Simulation summary

formula  symmetry  system  method  computed E_gap [eV]
SrEu4Ag5  P4/mmm  on the lattice of SrCa4Ag5  DFT (r2SCAN)  0.00